Simulation summary

Calculations on Al3Si2Tm2 (C2/m, monoclinic) with r²SCAN yield a resistivity times mean free path along worst axis of 21.7 ×10⁻¹⁶ Ω m².